Computed values

crystal	space group	method	result
Rb3HgMn2Cl9	P-3m1	r²SCAN+U+rVV10	volume 26.6 Å³/atom
KCu2VCl8	P-1	HSE06	computed least direct gap 0.86 eV